[HSE] tetragonal LiNaGa2S4 (I-4, No. 82): density = 2.835 g/cm³, cell parameter a = 5.940 Å